First-principles data

Calculations on ZnGeO2 (C2/m) (at 6 GPa) with HSE06@PBE yield a calculated bandgap energy of 2.57 eV.

With PBE, we obtain for rhombohedral Fe4GeSi3 (R3) a ΔEf of -0.38 eV/atom.